{"formula": "AlCuIrNi", "case": "(110) surface slab, thickness ~8 Å, Co replacing the outermost Al atoms", "xc": "HSE06", "average DOS within approximately ±0.2 eV of the Fermi level [states/eV per atom]": 0.271, "spin polarisation of the electronic states near the Fermi level [%]": -7.14, "maximum local spin moment [μ_B]": 2.429}